HSE06 hybrid DFT gives the calcium magnesium molybdenum oxide CaMgMo2O8 (space group P422, tetragonal) (remark: doubtful: the cell and its end members may not have kept one structure) an alloy formation enthalpy from the P4/nbm parent compounds CaMoO4 and MgMoO4 of 22.60 meV atom⁻¹.